Computed values

Within PBEsol+D3(BJ), AuNCO (Cmcm, #63) (remark: doubtful) is found to have a hole effective mass (harmonic mean over directions) of 0.487 m0.

PdNa2ClBr3 (Amm2, #38) was studied in SevenNet-0 (machine-learned potential), where its mean atomic volume equals 28 Å^3/atom.

Hg2MnZnS2Se2 (Cm) was studied in HSE06 hybrid DFT (remark: not the ground state), where its ρ equals 6.141 g/cm3, its average nearest-neighbour interatomic distance equals 2.480 angstrom, its lattice parameter a equals 15.26 angstrom, its length of lattice vector b equals 4.152 angstrom, its lattice parameter c equals 7.163 angstrom and its β (conventional cell) equals 117.6 deg.

Within DFT (PBEsol), AlRuZr (Cmcm, #63) is found to have a mean density of states in a window of roughly ±0.2 eV centred on EF of 0.576 states/eV per atom, a VRH shear modulus G of 69.87 GPa, a VRH Young's modulus of 183.7 GPa, an orientationally averaged unscreened plasma frequency of 4.742 eV, a (ρλ)_avg over directions of 11.60 10⁻¹⁶ Ω m² and a Poisson's ratio (Voigt–Reuss–Hill average) of 0.315.

Within r2SCAN+SOC, ordered Mg0.5Zn0.5Pd (Cmmm, #65) is found to have a mean atomic volume of 15 Å^3/atom.

Within PBEsol+D3(BJ), Zn2BeSTe2 (P6_3mc, #186) is found to have a calculated minimum direct band gap of 0.496 eV.

Within HSE06 hybrid DFT, CsGeSe3 (P-1, #2) (on the lattice of CsSnSe3) is found to have a calculated VBM–CBM gap of 1.9 eV.

AlInHgTe4 (I-4, #82) was studied in PET-MAD-S 1.6 (machine-learned potential), where its lowest optical-branch frequency at the BZ center (negative for an imaginary mode) equals 40.55 cm^-1, its mean κ_lat (T = 300 K) equals 1.830 W/m·K, its phonon thermal conductivity perpendicular to the c-axis at 300 K equals 1.829 W/m·K, its lattice contribution to the c-axis thermal conductivity at 300 K equals 1.831 W/m·K and its average κL at 300 K (isotopically pure) equals 1.843 W/m·K.

Within r2SCAN meta-GGA, TaAsO (P2_1/c, #14) is found to have a ρ of 9.740 g/cm3, an average nearest-neighbour interatomic distance of 2.196 angstrom, a lattice parameter a of 6.015 angstrom, a length of lattice vector b of 5.707 angstrom, a lattice parameter c of 5.473 angstrom and a β (conventional cell) of 99.32 deg.

LuSr2PO6 (Fm-3m, #225) (started as C2/m) was studied in HSE06 hybrid DFT, where its calculated minimum direct band gap equals 6.669 eV and its ΔE relative to Fm-3m equals 0.00 meV atom⁻¹.

ordered Ga0.6Al0.4P0.4Sb0.6 (R3m, #160) was studied in r2SCAN meta-GGA, where its lowest optical-branch frequency at the BZ center (negative for an imaginary mode) equals 38.02 cm^-1.

NaLaIn2Cl6 (R3) was studied in r2SCAN meta-GGA, where its hole effective mass (harmonic mean over directions) equals 3.592 m0.